{"formula": "Sc2CoNiGa10", "sg": "#123", "xc": "r2SCAN", "reflectivity (450 nm) [%]": 61, "reflectivity (550 nm) [%]": 56, "reflectivity (633 nm) [%]": 57, "reflectivity (650 nm) [%]": 57}
{"formula": "Hf2MoNi", "sg": "#123", "xc": "r2SCAN", "reflectivity (450 nm) [%]": 45, "reflectivity (550 nm) [%]": 53, "reflectivity (633 nm) [%]": 54, "reflectivity (650 nm) [%]": 55}
{"formula": "Hf6CuZn5", "sg": "Immm", "xc": "r2SCAN", "reflectivity (450 nm) [%]": 54, "reflectivity (550 nm) [%]": 55, "reflectivity (633 nm) [%]": 54, "reflectivity (650 nm) [%]": 54}
{"formula": "HfNbSi", "sg": "#129", "xc": "r2SCAN", "reflectivity (450 nm) [%]": 54, "reflectivity (550 nm) [%]": 49, "reflectivity (633 nm) [%]": 53, "reflectivity (650 nm) [%]": 54}
{"formula": "SrMg6Ag6", "sg": "#71", "xc": "r2SCAN", "reflectivity (450 nm) [%]": 74, "reflectivity (550 nm) [%]": 86, "reflectivity (633 nm) [%]": 87, "reflectivity (650 nm) [%]": 88}
{"formula": "YFe3Ge2", "sg": "#194", "xc": "r2SCAN", "reflectivity (450 nm) [%]": 43, "reflectivity (550 nm) [%]": 50, "reflectivity (633 nm) [%]": 57, "reflectivity (650 nm) [%]": 58}
{"formula": "ZrMoSi", "sg": "I4/mmm", "xc": "r2SCAN", "reflectivity (450 nm) [%]": 52, "reflectivity (550 nm) [%]": 59, "reflectivity (633 nm) [%]": 59, "reflectivity (650 nm) [%]": 60}
{"formula": "Y3Rh4In", "sg": "#123", "xc": "r2SCAN", "reflectivity (450 nm) [%]": 37, "reflectivity (550 nm) [%]": 46, "reflectivity (633 nm) [%]": 53, "reflectivity (650 nm) [%]": 53}
{"formula": "SrAg10Al2", "sg": "#69", "xc": "r2SCAN", "reflectivity (450 nm) [%]": 74, "reflectivity (550 nm) [%]": 78, "reflectivity (633 nm) [%]": 80, "reflectivity (650 nm) [%]": 80}
{"formula": "BaGa2Sn6", "sg": "#123", "xc": "r2SCAN", "reflectivity (450 nm) [%]": 76, "reflectivity (550 nm) [%]": 77, "reflectivity (633 nm) [%]": 76, "reflectivity (650 nm) [%]": 76}
{"formula": "Hf3ZrC2Se2", "sg": "P3m1", "xc": "r2SCAN", "reflectivity (450 nm) [%]": 36, "reflectivity (550 nm) [%]": 46, "reflectivity (633 nm) [%]": 53, "reflectivity (650 nm) [%]": 55}
{"formula": "Ca2Cu5Ga4", "sg": "#69", "xc": "r2SCAN", "reflectivity (450 nm) [%]": 53, "reflectivity (550 nm) [%]": 61, "reflectivity (633 nm) [%]": 62, "reflectivity (650 nm) [%]": 63}
{"formula": "ZrCrAl5", "sg": "P4/mmm", "xc": "r2SCAN", "reflectivity (450 nm) [%]": 48, "reflectivity (550 nm) [%]": 47, "reflectivity (633 nm) [%]": 48, "reflectivity (650 nm) [%]": 48}
{"formula": "Y2Pd2Zn15", "sg": "#166", "xc": "r2SCAN", "reflectivity (450 nm) [%]": 56, "reflectivity (550 nm) [%]": 54, "reflectivity (633 nm) [%]": 62, "reflectivity (650 nm) [%]": 64}
{"formula": "Mn5Ru3", "sg": "#65", "xc": "r2SCAN", "reflectivity (450 nm) [%]": 62, "reflectivity (550 nm) [%]": 61, "reflectivity (633 nm) [%]": 61, "reflectivity (650 nm) [%]": 61}
{"formula": "TiNb2Ga4", "sg": "#139", "xc": "r2SCAN", "reflectivity (450 nm) [%]": 51, "reflectivity (550 nm) [%]": 51, "reflectivity (633 nm) [%]": 52, "reflectivity (650 nm) [%]": 52}
{"formula": "Th6Sb3AsP2", "sg": "#12", "xc": "r2SCAN+rVV10", "reflectivity (450 nm) [%]": 35, "reflectivity (550 nm) [%]": 33, "reflectivity (633 nm) [%]": 28, "reflectivity (650 nm) [%]": 28}
{"formula": "Mg4In5Ga", "sg": "#123", "xc": "r2SCAN", "reflectivity (450 nm) [%]": 85, "reflectivity (550 nm) [%]": 87, "reflectivity (633 nm) [%]": 87, "reflectivity (650 nm) [%]": 87}
{"formula": "TaRuRhIn", "sg": "F-43m", "xc": "r2SCAN", "reflectivity (450 nm) [%]": 54, "reflectivity (550 nm) [%]": 48, "reflectivity (633 nm) [%]": 50, "reflectivity (650 nm) [%]": 50}
{"formula": "AgAuZnGa", "sg": "#216", "xc": "r2SCAN", "reflectivity (450 nm) [%]": 71, "reflectivity (550 nm) [%]": 72, "reflectivity (633 nm) [%]": 72, "reflectivity (650 nm) [%]": 72}
{"formula": "Zr2Ni4ZnAl", "sg": "#164", "xc": "r2SCAN", "reflectivity (450 nm) [%]": 47, "reflectivity (550 nm) [%]": 45, "reflectivity (633 nm) [%]": 46, "reflectivity (650 nm) [%]": 48}
{"formula": "Ba2MgPd4Ga3", "sg": "#115", "xc": "r2SCAN", "reflectivity (450 nm) [%]": 44, "reflectivity (550 nm) [%]": 63, "reflectivity (633 nm) [%]": 65, "reflectivity (650 nm) [%]": 66}
{"formula": "WIr8", "sg": "#139", "xc": "r2SCAN", "reflectivity (450 nm) [%]": 70, "reflectivity (550 nm) [%]": 71, "reflectivity (633 nm) [%]": 69, "reflectivity (650 nm) [%]": 69}
{"formula": "La2In8Al", "sg": "#123", "xc": "r2SCAN", "reflectivity (450 nm) [%]": 65, "reflectivity (550 nm) [%]": 71, "reflectivity (633 nm) [%]": 74, "reflectivity (650 nm) [%]": 74}